Calculated properties

Task: estimate the r²SCAN+rVV10 result for the reaction O-SiMe3* + WF6 → O-WF5* + SiMe3F (inhibitor's displacement; following O-H* + SiMe3(NMe2) → O-SiMe3* + HNMe2; the grafted Si is bonded to one O of the surface) on α-cristobalite SiO2(101) terminated by 4.9 non-geminal single silanol groups per nm² (1.63 nm² supercell).
Answer: W-O bond length of the newly formed bond in the product 1.83 Å